CaCdSn in P-62m, No. 189, r2SCAN structure
functional: r2SCAN + spin-orbit coupling
ballistic conductance per area (across the (0001) plane): 0.0433 ×10¹⁵ S/m²
ballistic conductance per area (across the (10-10) plane): 0.0608 ×10¹⁵ S/m²
ballistic conductance per area (across the (11-20) plane): 0.0616 ×10¹⁵ S/m²
ballistic conductance per area (across the (10-11) plane): 0.0532 ×10¹⁵ S/m²